reactant-side complex (gas-phase protolysis, In(OH)Cl2 + H2O → In(OH)2Cl + HCl), multiplicity: singlet by r2SCAN-D4//ωB97X-D3(BJ) (remark: not checked against measurements) -> H − H(separated reactants) at 298 K -78.7 kJ mol⁻¹
product complex of the gas-phase protolysis Rh(CH2CHCHCH2)Cp + CH3CH2OH → Rh(CH2CHCHCH2)(CH3CH2O) + CpH, multiplicity: singlet by ωB97M-V//ωB97X-D3(BJ) (remark: not checked against measurements) -> H − H(separated reactants) at 298 K 96.7 kJ mol⁻¹
intermediate of the gas-phase ligand exchange Ni(CH2CHCH2)Cp + Al(N(CH3)2)3 → Ni(N(CH3)2)Cp + Al(CH2CHCH2)(N(CH3)2)2, S = 0, new bonds formed and old bonds not yet broken by r2SCAN-D4//ωB97X-D3(BJ) (remark: not checked against measurements) -> H − H(separated reactants) at 298 K -56.0 kJ mol⁻¹
encounter complex for gas-phase conversion of SiH2I2 and AlI3 into SiHI3 and AlHI2 by ligand exchange, multiplicity: singlet by r2SCAN-D4//ωB97X-D3(BJ) (remark: not checked against measurements) -> H − H(separated reactants) at 298 K -32.7 kJ mol⁻¹
encounter complex for gas-phase conversion of ReCl5 and SiH2I2 into ReCl4I and SiH2ClI by ligand exchange, triplet multiplicity by PBE0-D3(BJ)//ωB97X-D3(BJ) (ωB97X-V for some structures) (remark: not checked against measurements; strong spin-orbit coupling is left out) -> H − H(separated reactants) at 298 K -18.9 kJ mol⁻¹
encounter complex for gas-phase conversion of MoOF4 and Zn(C2H5)2 into MoO(C2H5)F3 and Zn(C2H5)F by ligand exchange, multiplicity: singlet by PW6B95-D3(BJ)//ωB97X-D3(BJ) (remark: not checked against measurements) -> H − H(separated reactants) at 298 K -28.6 kJ mol⁻¹
intermediate formed when NiCl2 undergoes gas-phase ligand exchange with In(CH3)3 to yield Ni(CH3)Cl and In(CH3)2Cl, triplet spin state, new bonds formed and old bonds not yet broken by PBE0-D3(BJ)//ωB97X-D3(BJ) (remark: not checked against measurements) -> H − H(separated reactants) at 298 K -111.9 kJ mol⁻¹
product complex for the gas-phase ligand-exchange reaction WF6 + GeH4 → WHF5 + GeH3F, multiplicity: singlet by PW6B95-D3(BJ)//ωB97X-D3(BJ) (remark: not checked against measurements) -> H − H(separated reactants) at 298 K 72.4 kJ mol⁻¹